{"compound": "copper interstitial in amorphous TeO2", "system": "defect charge +2, energetically preferred site of each cell, arithmetic mean over cells", "method": "r²SCAN", "remark": "this method missed its lab check; a learned potential made the glass", "distance from Cu to its nearest atom [Å]": 1.89}
{"compound": "gas-phase DEA reaction GeClBr + e⁻ → GeCl + Br⁻", "method": "ωB97M-V//ωB97X-D3(BJ)", "remark": "not checked against measurements", "thermochemical threshold energy at 0 K [eV]": 0.15}